[PET-OMat-S+D3(BJ) (machine-learned potential)] monoclinic Rb3NaAu2BiSb (Pm): energy of mixing from Rb3NaAu2Sb2 and Rb3NaAu2Bi2 in the Pm structure = 3.190 meV/atom